DFT results

Crystal & Symmetry & Functional & Result \\
\hline
BaCaAu2Ge2 & P-3m1 & r2SCAN & lightness (L*) 74; CIE 1976 a* coordinate -1; b* (CIELAB color) -5; colour coordinate C* (CIELAB) 5 \\
Na₂Ni(AsO₄)(CO₃) & P2₁/m & r2SCAN+U & first-neighbor distance r(C–O) 1.24 angstrom; first-neighbor distance r(As–O) 1.68 angstrom; first-neighbor distance r(Ni–O) 1.91 angstrom; first-neighbor distance r(Na–O) 2.28 angstrom \\